Simulation summary

| formula | case | method | remark | result |
|---|---|---|---|---|
| Sb-doped MgZnO2 (Pmc2₁) with 3.12% of the Mg sites replaced by Sb (6.6×10²⁰ cm⁻³) | ordered alloy, periodic array of neutral dopants, at the undoped r2SCAN lattice, no spin-orbit coupling | r²SCAN | not checked against measurements | height of the Fermi level above the conduction band bottom in the undoped crystal with the same free-electron density and a uniform neutralising background 0.754 eV |
| InGaZnO4 (R3m) with Tl on 11.1% of the Zn sites (1.4×10²¹ cm⁻³) | crystal with Ga and Zn in separate layers, periodic array of neutral dopants, at the undoped r2SCAN lattice, no spin-orbit coupling | r²SCAN | not checked against measurements | height of the Fermi level above the conduction band bottom in the undoped crystal with the same free-electron density and a uniform neutralising background 1.344 eV |
| InN (space group P63mc) with 2.78% S occupancy of the N sites (8.9×10²⁰ S atoms per cm³) | periodic array of neutral dopants, at the undoped r2SCAN lattice, no spin-orbit coupling | LAK on r2SCAN geometries | not checked against measurements | E_F relative to the CB edge (undoped host, rigid bands, equal number of added electrons) 1.516 eV; N(E_F) of the undoped host with rigid bands filled to the same electron concentration 1.6e+21 per eV per cm³ |
| P-site-doped GaP (F-43m) with 7.7×10²⁰ S atoms per cm³ (3.12% of that sublattice) | periodic array of neutral dopants, at the undoped r2SCAN lattice, no spin-orbit coupling | TASK on r2SCAN geometries | not checked against measurements | E_F relative to the CB edge (undoped host, rigid bands, equal number of added electrons) 0.220 eV; N(E_F) of the undoped host with rigid bands filled to the same electron concentration 6.2e+21 per eV per cm³ |